{"formula": "HfZrSn2As2", "sg": "P4mm, #99", "xc": "DFT-PBEsol", "lowest zone-center optical phonon frequency (negative if imaginary) [cm-1]": 44.82, "ab-plane electron-phonon resistivity at room temperature [uOhm cm]": 24.48, "ρc (phonon-limited, 300 K) [uOhm cm]": 54.66, "λe-ph": 0.661, "electron mean free path at room temperature [nm]": 5.281}
{"formula": "Li2Cd2PSb", "sg": "R3m", "xc": "SevenNet-0 (machine-learned potential)", "lowest zone-center optical phonon frequency (negative if imaginary) [cm-1]": 49.61}